Computed values

When ordered Al$_{0.5}$Ga$_{0.5}$SI (No. 7) is calculated with rev-vdW-DF2 (remark: doubtful: it includes the strain energy of another functional's geometry), the ΔH$_{mix}$ relative to GaSI (Pmn21) and AlSI (Pmn21) is 1.196 meV atom⁻¹.

When Al3GaS4I4 (Cm) is calculated with LAK (remark: doubtful: it includes the strain energy of another functional's geometry), the ΔH$_{mix}$ relative to GaSI (Pmn21) and AlSI (Pmn21) is 0.166 meV atom⁻¹.

We ran rev-vdW-DF2 on ordered Al$_{0.25}$Ga$_{0.75}$SI (No. 8) (remark: doubtful: it includes the strain energy of another functional's geometry) and found that its ΔH$_{mix}$ relative to GaSI (Pmn21) and AlSI (Pmn21) is 0.889 meV atom⁻¹.